Computed values

| crystal | system | functional | result |
|---|---|---|---|
| [Co(C2O4)(H2O)4]+ (solvent: water) | octahedral, singlet, ligand bound by 2 carboxyl O; ligand, in any protonation state: oxalate | B3LYP-D4/C-PCM with no outer waters | distance from the Co center to the coordinated carboxyl oxygen 1.867 angstrom; shortest Co–OH2 bond length 1.927 angstrom; longest Co–O(H2O) bond 1.947 angstrom |
| [Co(C2F3O2)(H2O)5]+ (solvent: water) | octahedral, quartet, ligand bound by 1 carboxyl O; ligand, in any protonation state: trifluoroacetate | B3LYP-D4/C-PCM with no outer waters | distance from the Co center to the coordinated carboxyl oxygen 2.092 angstrom; shortest Co–OH2 bond length 2.118 angstrom; longest Co–O(H2O) bond 2.133 angstrom |
| aqueous [Co(C4H4O6)(H2O)3] | octahedral, quartet, ligand bound by 1 alcohol OH and 2 carboxyl O, protonated at alcohol O and coordinated alcohol O; ligand, in any protonation state: L-tartrate | B3LYP-D4/C-PCM with no outer waters | distance from the Co center to the coordinated carboxyl oxygen 2.067 angstrom; bond length from Co to the ligand's alcohol OH 2.171 Å; shortest Co–OH2 bond length 2.111 angstrom; longest Co–O(H2O) bond 2.170 angstrom |